With r²SCAN, we obtain for tetragonal MoSi₂(110) ∥ Ti(0001) coincidence interface with S on an Si site (solute replacing Si at its most open site, area per solute 0.71 nm², 4:9 surface unit-cell matching, misorientation 0.1°, Ti ε = 2.8% / 2.5%) (remark: not checked against measurements; an idealized interface, with no sites tried inside the Ti; a lower structure may exist; a lower, rearranged form isn't counted) a solute segregation energy, referenced to a substitutional site in bulk MoSi₂ (negative values favour segregation) of -1.16 eV.
Calculations on the second transition state in the aqueous oxidation of the Ge-H bond of Ge(GeH3)2F-H (a cluster model of germanium) by peracetic acid (3 further explicit waters, etchant at 1 mol/L, multistep oxidation; at this point: Ge-O forms, H-O forms, Ge-H breaks and O-O breaks) with B3LYP-D4/C-PCM yield a Ge–H distance to the leaving group of 1.630 angstrom, a magnitude of the imaginary wavenumber of 781 cm⁻¹, a length of the forming Ge–O bond of 3.020 angstrom and an angle of the bond being formed to the leaving-group bond of 6 deg.
Calculations on a Ga atom (bonded to 4 O at 1.83 to 1.90 Å) (the highest in coupling of 3 such) in amorphous gallium-zinc oxide (5:1 Ga:Zn) (pristine, quenched model 7) with r²SCAN (remark: such values missed their lab check; a learned potential made the glass) yield a ⁷¹Ga quadrupolar coupling constant C_Q of 19.9 MHz and a η (EFG) of 0.43.
With HSE, we obtain for the F_O–Ti_Hf center in baddeleyite-type HfO₂ (charge 0, spin 1/2, on the O site with 3 Hf at a mean 2.08 Å, about C1 symmetry, nucleus: Hf with 7 O at 2.04 to 2.25 Å, 3.32 Å from the atom with the most spin) a Voronoi atomic spin population ρ of 0.001 electrons.
Calculations on detachment of acac from SiH₂ in SiH₂OC(CH₃)(CHC(CH₃)(O))* on Pt(111), with both fragments remaining adsorbed (acac: acetylacetonate) with r2SCAN+rVV10//rev-vdW-DF2 (remark: the same calculation in rev-vdW-DF2 missed its lab check) yield an activation barrier relative to the adsorbed reactant of 0.87 eV.
With RPBE, we obtain for S substituting for Cu at the Σ5 (310)[001] symmetric tilt grain boundary in θ-CuAl2 (one solute atom per 0.91 nm²) (remark: not checked against measurements; the solute relaxes over 1 Å off that site) a segregation energy from its most stable form, off the lattice sites beside an empty Cu site, in bulk CuAl2 (negative if bound) (most stable site) of -0.66 eV.
With DD-r2SCAN, we obtain for the Taᵢ defect in beta-Si₃N₄ (P6₃/m) (overall spin moment 2 μB when the defect charge is +1, 1 μB when it is 0) (remark: such values missed their lab check) a vertical luminescence energy for conduction-band electron capture, initial defect charge +1 of 1.91 eV, an E_abs for electron photoemission to the conduction band from q = 0 (vertical) of 3.23 eV, a photon energy of vertical emission on hole capture at charge 0, if radiative of 3.73 eV and a vertical optical ionization energy, hole to the valence band, initial charge state +1 of 5.04 eV.
Calculations on the band of the Hf-O stretch of O bonded to C and Hf (mixed with the skeletal bend at O bonded to C and Hf; rock of CH3 bonded to C; the higher in wavenumber of 2 such; one mode per cell) at the reacting site after the step O-H* + Hf(OEt)4 → O-Hf(OEt)3* + EtOH on α-cristobalite SiO2(101) with 4.9 single silanols per nm² (1.6 nm² cell) with r2SCAN+rVV10 (remark: the product may have lower forms) yield an average length of the bonds undergoing the stretching vibration of 1.985 angstrom, a Cartesian force constant of the bonded pair projected onto the bond axis of 16.6 eV/Å² and a portion of the band attributable to the stated motion of 45 %.
With optB88-vdW//rev-vdW-DF2, we obtain for the reaction Ti(CH3)2Cp2* + H* → Ti(CH3)Cp2* + CH4* on Si-terminated C49-TiSi2(021) (axes a < c < b) (remark: the same calculation in rev-vdW-DF2 missed its lab check; the saddle is only one stage's, and another may be higher; the barrier may be far too high, as the path may not begin at the reactant's lowest pose; DFT didn't follow the whole path) an activation barrier from reactants adsorbed at infinite separation of 1.37 eV.
With r2SCAN on r2SCAN+rVV10 geometries, we obtain for a surface Ir atom (bonded to 9 Ir, and to Cl of the adsorbate; 1.2 Å below the adsorbate-free surface's top heavy atom) beside intact adsorbed SiCl2 on (111) surface of iridium with 25% of its fcc hollows occupied by oxygen in a 2×2 superstructure (θ = 0.98 nm⁻²) (remark: a bond of the surface opens) a ground-state Bader charge of Ir of 0.07 e and a QTAIM charge of Ir in the presence of the core hole, including the hole's charge of -0.09 e.
With RPBE, we obtain for a single B adatom on Hf(0001) (remark: the same calculation in r2SCAN+rVV10 missed its lab check on barriers; the slab's magnetism may be an artefact) a minimum activation energy for surface diffusion by hopping of 0.621 eV.
Calculations on an In atom (bonded to 6 O; 3.39 Å from the defect) at interstitial H (charge -1; as H on metal; nearest metals Zn at 1.7 Å, In at 1.8 Å, Zn at 2.8 Å, Ga at 3.1 Å and In at 3.2 Å) in amorphous multicomponent oxide with In, Ga and Zn cations in a mole ratio of 3:1:1 with r²SCAN (remark: such values missed their lab check, which had only other elements; a learned potential made the glass; usually not the lowest form at this charge) yield a quadrupole coupling constant C_Q of ¹¹⁵In of -165 MHz and a η (EFG) of 0.61.
With LAK ΔSCF on r2SCAN geometries, we obtain for a Ga atom (neighbours O at 1.87, 1.87 and 1.91 Å; H at 1.51 Å; nearest metal In at 2.96 Å; 1.51 Å from the defect) at an O vacancy with one H 4.0 Å away (charge -1; as H on metal; the missing O was bonded to 2 In and 1 Ga; the metals nearest to the vacant site are Zn at 1.7 Å, In at 2.0 Å, In at 2.5 Å, Zn at 3.0 Å and Ga at 3.5 Å) in amorphous InGaZnO₄ quenched at 270 K/ps (remark: not checked against measurements; a learned potential made the glass; it may ionize in a larger cell; metals trap two of the electrons, and in HSE06 such forms are almost never as stable as charge +1; without the cell's charged background, about 0.2 eV higher per unit of positive charge) a Ga 2p chemical shift in binding energy, referenced to the average of all Ga sites in the defect-free film of -0.20 eV.
With HSE06 ΔSCF on r2SCAN geometries, we obtain for an O atom (of a hydroxyl; neighbours Ga at 1.93 Å (which has 4 O), Zn at 2.07 Å (4 O), Zn at 2.31 Å (5 O); H at 0.969 Å; 0.97 Å from the defect) at interstitial H (charge +1; as a hydroxyl; nearest metals Ga at 2.5 Å, Zn at 2.6 Å, Zn at 2.9 Å, Zn at 2.9 Å and Zn at 3.0 Å) in amorphous gallium-zinc oxide (1:5 Ga:Zn) (remark: a learned potential made the glass; without the cell's charged background, about 0.2 eV higher per unit of positive charge) an O 1s chemical shift in binding energy, referenced to the average of all O sites in the defect-free film of 2.30 eV.
With HSE, we obtain for the Ir_Ti defect in rhombohedral BaTiO₃ a shortest Ir–O separation, defect charge +4 of 1.83 angstrom, a Δr(Ir) from the lattice site, q = +4 of 0.18 angstrom, a shortest Ir–O separation, defect charge +3 of 1.86 angstrom, a Δr(Ir) from the lattice site, q = +3 of 0.19 angstrom, a shortest Ir–O separation, defect charge +2 of 1.90 angstrom and a Δr(Ir) from the lattice site, q = +2 of 0.20 angstrom.
With HSE06 (partly with r2SCAN force constants) + T-matrix, we obtain for the Znᵢ defect in 4H-SiC (neutral defect in the 4H polytype) (remark: not checked against measurements; from a small supercell, whose images affect the defect strongly) a lowest-lying phonon scattering resonance frequency, phase-shift derived, sharp or broad of 2.9 THz.